{"compound": "Sn2GeSi", "space_group": "No. 122", "method": "rSCAN", "remark": "doubtful: it includes the strain energy of another functional's geometry", "formation energy [eV per atom]": 0.09}
{"compound": "ScCdGa", "space_group": "No. 187", "method": "DFT (r2SCAN)", "density [g/cm³]": 6.409, "mean distance to the nearest neighbour [Å]": 2.791, "lattice constant a [Å]": 4.568, "lattice constant c [Å]": 3.256, "mean distance from the Cd site to its 3 nearest neighbours [Å]": 2.637}
{"compound": "CuAl5", "space_group": "P-3m1", "method": "hybrid DFT (HSE06)", "remark": "doubtful: it includes the strain energy of another functional's geometry", "formation energy [eV per atom]": -0.04}
{"compound": "AgCu2AsSe4", "space_group": "I-42m", "system": "on the lattice of AgCu2SbSe4", "method": "hybrid DFT (HSE06)", "remark": "doubtful", "calculated band gap [eV]": 0.51}